Calculated properties

When Th(C$_{2}$O$_{4}$)$_{2}$·2H$_{2}$O(100) [C2/c, No. 15] (terminated by H over H, half a plane of O and O, from the bulk band edges) is calculated with r2SCAN+rVV10, the IP is 6.77 eV.

When BaMn$_{3}$(PO$_{4}$)$_{3}$(011) [Imma, No. 74] (terminated by half a plane of MnO$_{4}$ over 2 Mn, from the bulk band edges) is calculated with HSE06, the IP is 6.44 eV.

When ZrCuGa$_{2}$(111) [P4/mmm, No. 123] (terminated by ZrCuGa$_{2}$ over ZrCuGa$_{2}$) is calculated with r2SCAN, the vacuum work function is 4.05 eV.

We ran r2SCAN with HSE06 band edges on Li substituting for Ca (LiCa) in α-calcium silicon nitride (8c site at fractional coordinates (0.24, 0.51, 0.57), growth optimized for forming this defect) (remark: further charges may be stable) and found that its energy of defect formation with the Fermi level at the gap centre is -0.23 eV.